DFT results

When a tantalum dopant on a hafnium site paired with a nitrogen dopant on an oxygen site in monoclinic HfO<sub>2</sub> (P2<sub>1</sub>/c) is calculated with DFT-HSE06 (remark: N_O–Ta_Hf(+6) has rearranged away from the named sites; N_O–Ta_Hf(+6) may not be converged; shallow levels aren't counted), the highest stable charge is 6 e.

When a titanium dopant on a zirconium site paired with a silicon dopant on a zirconium site in monoclinic O<sub>2</sub>Zr is calculated with DFT-HSE06 (remark: the host may rearrange around Si_Zr–Ti_Zr(+3); shallow levels aren't counted), the highest stable charge is 3 e.

We ran DFT-HSE06 on Hf on In's site next to a vacancy of O in bixbyite In2O3 (Ia-3) (remark: shallow levels aren't counted) and found that its highest stable charge is 3 e and its lowest stable charge is 1 e.

We ran DFT-HSE06 on a vacancy of Al next to a vacancy of O in theta-Al2O3 (C2/m) (remark: shallow levels aren't counted) and found that its highest stable charge is 2 e and its lowest stable charge is -3 e.